Computed values

## polar o-HfO$_{2}$ with 18.8% of the cations replaced by Sb and 4.69% of the O sites left vacant as compensation, zero pressure, one Hf$_{26}$Sb$_{6}$O$_{61}$ SQS
PBEsol results
remark: not checked against measurements
ε$_{∞}$ (mean): 5.50

## HfZrO4 in Pc, interstitial H, net spin 0 μB at charge +1 and 1 μB at charge 0
HISS results
remark: one charge is never the lowest (negative U); such values missed their lab check
E$_{rel}$ (q = +1, from the q = 0 geometry): 1.21 eV
dimensionless Huang–Rhys coupling constant S for the defect relaxing in charge state +1 from its charge 0 geometry: 22
effective mode energy in charge state +1, one-dimensional +1/0 configuration coordinate: 50 meV
effective mode energy in charge state 0, one-dimensional +1/0 configuration coordinate: 46 meV

## an isolated pair of neutral Ga and Tl atoms, lowest electronic state found, classical scattering by the repulsive part of the potential, by centre-of-mass energy
scalar-relativistic Hartree-Fock results
remark: not checked against measurements
transport cross section at 100 eV: 4.87 Å²
transport cross section at 300 eV: 3.17 Å²
transport cross section at 1000 eV: 1.78 Å²
transport cross section at 3000 eV: 0.981 Å²

## W(110)/a-HfO$_{2}$/W(110), W atom (bonded to 1 O at 2.29 Å, 10 W at 2.60 to 3.35 Å and 1 Hf at 2.73 Å; in the electrode's outer plane) in a stack
r²SCAN ΔSCF results
remark: atoms' shifts narrowly missed their lab check; one small model of the interface; the stack has a lower, rebuilt form
E$_{B}$(W 4f7/2) relative to E$_{F}$, calibrated to one measured peak: 30.80 eV
W 4f chemical shift from the mean binding energy in the electrode interior: -0.28 eV

## Al$_{2}$O$_{3}$ layer on the (0001) surface of Al$_{0.25}$Ga$_{0.75}$N, O atom (bonded to 2 Al at 1.69 to 1.73 Å with an angle of 120°; 4.9 Å into the amorphous Al2O3 from the interface at the Ga face (0001) of Al0.25Ga0.75N) in a stack
PBEsol ΔSCF on HSE06 geometries results
remark: atoms' shifts narrowly missed their lab check; one small model of the interface; the glass has partly ordered
O 1s BE shift (reference: mean peak position inside the amorphous Al$_{2}$O$_{3}$ film): -1.30 eV
initial-state contribution to the O 1s core-level shift relative to the mean line inside the amorphous Al$_{2}$O$_{3}$: -1.24 eV
core-hole screening contribution to the O 1s shift with respect to the average line in the interior of the amorphous Al$_{2}$O$_{3}$: -0.06 eV

## free-standing brookite TiO$_{2}$(100) slab with 6 cation layers, H$_{2}$O adsorbed on both surfaces at 3 per 28 Å² each, indexed to lattice parameters 9.2, 5.4 and 5.1 Å
HSE06 on r²SCAN+rVV10 geometries results
remark: the same calculation in r2SCAN+rVV10 missed its lab check
γ$_{surf}$ (mean of both faces, relative to the crystal and free H2O at 0 K): -0.4 J m⁻²
ΔE per adsorbed H$_{2}$O with respect to the clean film (negative when adsorption is favored): -0.811 eV

## HF on wurtzite-type ZnO(10$\bar{1}$0) bearing 3.0 singly coordinated OH, 3.0 bridging OH and 3.0 molecular H$_{2}$O per nm², molecular adsorption, coverage 0.75 nm⁻²
r²SCAN+rVV10 results
remark: not checked against measurements; at best metastable, as a reacted form is lower in r2SCAN+rVV10
E$_{ads}$ (negative for stable adsorption): -0.84 eV

## F at an interstitial site in amorphous In-Ga-Zn oxide (In:Ga:Zn = 1:3:2 at. ratio), q = -1, In–F–Ga bridging fluoride, 2.24 Å to In and 2.26 Å to Ga
r²SCAN results
remark: a learned potential made the glass
highest defect-mode frequency in the harmonic, fixed-host approximation: 286 cm^-1
AIM charge q(F) of that atom: -0.82 e

## Σ13 (320)[001] symmetric tilt grain boundary in rock-salt TiC
r²SCAN results
remark: not checked against measurements
ideal work of separation referenced to relaxed pristine surfaces: 4.02 J m⁻²
ideal work of cleavage of the bulk crystal on the GB planes: 6.48 J m⁻²

## clean NiSi(010) slab (Miller indices referred to the Pnma cell with b shortest), reacted InCl3 (split into In (on Ni) and 3 × Cl (on Si)), coverage 0.89 × 10¹⁴ cm⁻²
r²SCAN on r²SCAN+rVV10 geometries results
remark: the thin slab distorts; the surface is metastable, as it has a lower form; other products may be lower
Φ (with adsorbate): 4.58 eV

## amorphous HfO$_{2}$ surface bearing 6.7 OH groups per nm², reaction O-H* + MoCl5 → O-MoCl4* + HCl at a full inhibitor layer of butylphosphonic acid (bound by BuPO3H2 + OH* → PC4H10O3* + H2O; 3.3 per nm²), less one molecule per cell,, 1.19 nm² supercell
optB88-vdW//r²SCAN+rVV10 results
remark: not checked against measurements; a product has no bond to the surface, and might desorb; one patch of a glass that a learned potential made
ΔE$_{rxn}$ (separated reactants → adsorbed products): -1.65 eV

## Mo(N(CH3)2)4 adsorbed on Mo(110) precovered with 4.6 O per nm², surface cell area 1.75 nm²
RPBE//rev-vdW-DF2 results
remark: the same calculation in rev-vdW-DF2 missed its lab check on clean surfaces; an adsorbed state may be short-lived
shift in adsorption energy vs. the clean surface (positive if weaker): 0.40 eV

## substitutional As on the N site (As_N) in freestanding monolayer h-BN
r²SCAN+rVV10 results
remark: depends on the cell's size; a lower bound, as the guest's own compounds aren't counted; not checked against measurements
E$_{f}$(q = 0), B-rich, μ_As = μ(solid As): 2.26 eV
E$_{f}$(q = 0), N-rich, μ_As = μ(solid As): 4.95 eV

## reaction Rh(acac)(cod)* → Rh(cod)* + acac* on Rh(111) precovered with 0.6 acac per nm², 1.57 nm² cell, acac: acetylacetonate, cod: 1,5-cyclooctadiene
harmonic transition-state theory on r²SCAN+rVV10//rev-vdW-DF2 results
remark: the same calculation in rev-vdW-DF2 missed its lab check on clean surfaces' barriers; DFT didn't follow the whole path; the slab's lower magnetic state isn't used; may be too fast, as any rise to the separated fragments isn't counted
log10 of the forward rate constant in s⁻¹ at 200 °C: 9.1
log10 of the forward rate constant in s⁻¹ at 300 °C: 9.9
log10 of the forward rate constant in s⁻¹ at 400 °C: 10.5
log10(reaction probability per collision from the gas) at 300 °C, site blocking by the layer ignored: 0.0

## gas-phase reaction Te(OMe)2 + NH3 → Te(NH2)(OMe) + MeOH
ωB97M-V//PBE0-D3(BJ) results
remark: not checked against measurements
reaction enthalpy at 298 K: 5.2 kJ/mol
reaction Gibbs free energy at 298 K and 1 bar: -1 kJ/mol
reaction Gibbs free energy at 500 K and 1 bar: -6 kJ/mol
reaction Gibbs free energy at 700 K and 1 bar: -11 kJ/mol

## wurtzite-type GaN with gadolinium substituted on 33.3% of the cation sites, (0001) film, in-plane biaxial strain -1%, a single quasi-random Ga$_{32}$Gd$_{16}$N$_{48}$ configuration
r²SCAN+rVV10 results
remark: not checked against measurements
square of the thickness-mode electromechanical coupling factor k$_{t}$: 5.5 %